DFT results

We ran PBE0-D3(BJ)//ωB97X-D3(BJ) on the reactant complex of the gas-phase protolysis SnCl2 + PH3 → Sn(PH2)Cl + HCl (singlet) (remark: not checked against measurements) and found that its enthalpy at 298 K relative to the separated reactants is -49.1 kJ/mol.
When the entrance-channel complex of the gas-phase TaH(CH3)2Cl2 + BH3 → TaH2(CH3)Cl2 + BH2CH3 exchange reaction (calculated as a singlet) is calculated with r2SCAN-D4//ωB97X-D3(BJ) (remark: not checked against measurements), the enthalpy at 298 K relative to the separated reactants is -152.6 kJ/mol.
When the VCl4·(CH3)2NNH2 adduct preceding gas-phase protolysis to V(CH3N(CH3)NH)Cl3 and HCl (S = 1/2) is calculated with PW6B95-D3(BJ)//ωB97X-D3(BJ) (remark: not checked against measurements), the enthalpy at 298 K relative to the separated reactants is -76.6 kJ/mol.
We ran PBE0-D3(BJ)//ωB97X-D3(BJ) on the reactant complex of the gas-phase abstraction Ru(Me-amd)2(CO)2 + CH3 → Ru(CH3NC(CH3)NCH2)(Me-amd)(CO)2 + CH4 (doublet; Me-amd: N,N'-dimethylacetamidinate) (remark: not checked against measurements) and found that its enthalpy at 298 K relative to the separated reactants is -5.3 kJ/mol.
When an intermediate of the gas-phase ligand exchange Pt(CH3)2(cod) + AlH(CH3)2 → PtH(CH3)(cod) + Al(CH3)3 (singlet, with both the old and the new bonds; cod: 1,5-cyclooctadiene) is calculated with PW6B95-D3(BJ)//ωB97X-D3(BJ) (remark: not checked against measurements), the enthalpy at 298 K relative to the separated reactants is -76.3 kJ/mol.
When the reactant complex of the gas-phase protolysis MoCp2Cl2 + N2H4 → Mo(NH2NH)CpCl2 + CpH (calculated as a singlet) is calculated with r2SCAN-D4//ωB97X-D3(BJ) (remark: not checked against measurements), the enthalpy at 298 K relative to the separated reactants is -33.7 kJ/mol.
When the reactant complex of the gas-phase reaction Hf(CH3O)3Cp + cyclo[NHSiH2NHSiH2] → Hf(NHSiH2NHSiH2OCH3)(CH3O)2Cp (singlet; second reactant: a molecular model of a silazane ring of two Si; surface modeled: silicon nitride) is calculated with PBE0-D3(BJ)//ωB97X-D3(BJ) (remark: not checked against measurements; a structure keeps a stray imaginary mode), the enthalpy at 298 K relative to the separated reactants is -32.0 kJ/mol.
When the reactant complex of the gas-phase oxidative addition Ir(EtCp)(CO) + SiH2Cl2 → Ir(SiH2Cl)(EtCp)Cl(CO) (triplet) is calculated with PBE0-D3(BJ)//ωB97X-D3(BJ) (remark: not checked against measurements; strong spin-orbit coupling is left out), the enthalpy at 298 K relative to the separated reactants is -31.0 kJ/mol.
We ran ωB97M-V//ωB97X-D3(BJ) on the product complex (PC) for the ligand exchange HfCl4(g) + Ga(CH3)3(g) → Hf(CH3)Cl3(g) + Ga(CH3)2Cl(g) (calculated as a singlet) (remark: not checked against measurements) and found that its enthalpy at 298 K relative to the separated reactants is -51.2 kJ/mol.
When an intermediate of the gas-phase ligand exchange Al(CH3)2Cl + Al(N(CH3)2)3 → Al(N(CH3)2)(CH3)Cl + Al(N(CH3)2)2(CH3) (singlet state, after bond formation but before bond cleavage) is calculated with r2SCAN-D4//ωB97X-D3(BJ) (remark: not checked against measurements), the enthalpy at 298 K relative to the separated reactants is -149.9 kJ/mol.
When the reactant complex of the gas-phase ligand exchange PtH(CH3)2Cp + AlH3 → PtH2(CH3)Cp + AlH2(CH3) (calculated as a singlet) is calculated with r2SCAN-D4//ωB97X-D3(BJ) (remark: not checked against measurements), the enthalpy at 298 K relative to the separated reactants is -58.9 kJ/mol.
We ran PW6B95-D3(BJ)//ωB97X-D3(BJ) on the encounter complex in the gas-phase protolytic reaction of RhF6 with CH3CH2OH yielding Rh(CH3CH2O)F5 and HF (spin-3/2 state) (remark: not checked against measurements) and found that its enthalpy at 298 K relative to the separated reactants is -143.9 kJ/mol.
We ran r2SCAN-D4//ωB97X-D3(BJ) on the pre-reactive complex in the gas-phase insertion reaction of WOF4 with SiHCl to give WO(SiHClF)F3 (calculated as a singlet) (remark: not checked against measurements) and found that its enthalpy at 298 K relative to the separated reactants is -66.9 kJ/mol.
When the product complex (PC) for the ligand exchange WO(CH3)Cl3(g) + Al(CH3)3(g) → WO(CH3)2Cl2(g) + Al(CH3)2Cl(g) (calculated as a singlet) is calculated with PBE0-D3(BJ)//ωB97X-D3(BJ) (remark: not checked against measurements), the enthalpy at 298 K relative to the separated reactants is -143.5 kJ/mol.
When the entrance-channel complex of the gas-phase ZrCl4 + In(CH3)3 → Zr(CH3)Cl3 + In(CH3)2Cl exchange reaction (calculated as a singlet) is calculated with PW6B95-D3(BJ)//ωB97X-D3(BJ) (remark: not checked against measurements), the enthalpy at 298 K relative to the separated reactants is -38.2 kJ/mol.
When the reactant complex of the gas-phase reaction MoH2Cp2 + SiF(OH)(OSiH3)2 → MoH(OSiF(OSiH3)2)Cp2 + H2 (singlet; second reactant: a molecular model of a silanol beside a fluoride; surface modeled: silica) is calculated with PW6B95-D3(BJ)//ωB97X-D3(BJ) (remark: not checked against measurements), the enthalpy at 298 K relative to the separated reactants is -49.4 kJ/mol.
When the encounter complex in the gas-phase silyl-transfer reaction between ScBr3 and SiHCl3 yielding Sc(SiCl3)Br2 and HBr (calculated as a singlet) is calculated with PBE0-D3(BJ)//ωB97X-D3(BJ) (remark: not checked against measurements), the enthalpy at 298 K relative to the separated reactants is -60.9 kJ/mol.
We ran PBE0-D3(BJ)//ωB97X-D3(BJ) on the reactant complex of the gas-phase silylation MoO2(acac)2 + SiHCl3 → MoO2(SiCl3)(acac) + Hacac (singlet; Hacac: acetylacetone (enol), acac: acetylacetonate) (remark: not checked against measurements) and found that its enthalpy at 298 K relative to the separated reactants is -27.2 kJ/mol.
We ran ωB97M-V//ωB97X-D3(BJ) on the reactant complex of the gas-phase oxidative addition Ir(EtCp) + Cl2 → Ir(EtCp)Cl2 (2S+1 = 3) (remark: not checked against measurements; strong spin-orbit coupling is left out) and found that its enthalpy at 298 K relative to the separated reactants is -12.4 kJ/mol.
When the reactant complex of the gas-phase ligand exchange WO2(CH3)Cl + Al(CH3)3 → WO2(CH3)2 + Al(CH3)2Cl (singlet) is calculated with PBE0-D3(BJ)//ωB97X-D3(BJ) (remark: not checked against measurements), the enthalpy at 298 K relative to the separated reactants is -74.5 kJ/mol.
We ran PW6B95-D3(BJ)//ωB97X-D3(BJ) on the pre-reactive complex for the oxidative addition reaction RhCl3 + H2O → RhH(OH)Cl3 in the gas phase (calculated as a singlet) (remark: not checked against measurements; a ground state's spin is unsure) and found that its enthalpy at 298 K relative to the separated reactants is -92.9 kJ/mol.
When the entrance-channel complex of the gas-phase ReF6 + Al(CH3)2Cl → ReClF5 + Al(CH3)2F exchange reaction (S = 1/2) is calculated with r2SCAN-D4//ωB97X-D3(BJ) (remark: not checked against measurements; strong spin-orbit coupling is left out), the enthalpy at 298 K relative to the separated reactants is -37.6 kJ/mol.
We ran ωB97M-V//ωB97X-D3(BJ) on the product complex of the gas-phase protolysis NiCp2 + PH3 → Ni(PH2)Cp + CpH (2S+1 = 3) (remark: not checked against measurements) and found that its enthalpy at 298 K relative to the separated reactants is 78.9 kJ/mol.
We ran PBE0-D3(BJ)//ωB97X-D3(BJ) on the reactant complex of the gas-phase abstraction Ru(CH2CHCH2)2(cod) + OH → Ru(cyclo[CH2CH2CHCHCH2CHCHCH])(CH2CHCH2)2 + H2O (doublet; cod: 1,5-cyclooctadiene) (remark: not checked against measurements) and found that its enthalpy at 298 K relative to the separated reactants is -3.6 kJ/mol.